Calculated properties

hafnium(III) nitride (HfN) (space group #225), solute W atoms, chemical-potential range limited by precipitation of the pure elements or by vacancies forming spontaneously, without other compounds as competing phases | RPBE on r2SCAN geometries (remark: the same calculation in r2SCAN missed its lab check) | equilibrium activation energy of diffusion by Hf vacancies, from its most stable site (Hf-rich): 4.56 eV | equilibrium activation energy of diffusion by Hf vacancies, from its most stable site (N-rich): 3.80 eV